Calculated properties

At the DFT (PBEsol) level, W-site Zr (site 2 of 2) in W2Mo7Pt3 (Pm) (site fraction 1/4) shows a density of states within about 0.4 eV of the Fermi level of 0.867 states/eV per atom.
At the DFT (PBEsol) level, Nb3Mo3Si2 (R32) shows a density of states within about 0.4 eV of the Fermi level of 0.454 states/eV per atom.